DFT results

w-AlN, Hᵢ–Ti_{Al} complex, charge -2, spin 1, about Cs symmetry, nucleus: Al with 4 N at 1.80 to 1.91 Å, 3.15 Å from the atom with the most spin, mean of 2 alike | HSE06 (remark: the isotropic part lacks core polarization) | ²⁷Al Fermi contact coupling A_iso 13.4 MHz | ²⁷Al anisotropic hyperfine constant b (A∥ = a + 2b) 0.76 MHz